| formula | space group | functional | result |
|---|---|---|---|
| Ac4CaS7 | Cm, No. 8 | r²SCAN+rVV10 | V/N 28.4 Å^3/atom |
| Cr4Co3LaO12 | Im-3, No. 204 | HSE06 | maximum magnitude of the atomic-sphere moment μ(Cr) 2.39 Bohr magnetons; maximum magnitude of the atomic-sphere moment μ(Co) 1.82 Bohr magnetons |
| MgCdGe2P4 | I-4 | r2SCAN | Vzz(P) -8.36 ×10²¹ V/m²; electric field gradient asymmetry η at the phosphorus nucleus 0.77 |
| Ir6Ru2V | C2/m, No. 12 | r2SCAN | formation energy per atom -0.19 eV/atom |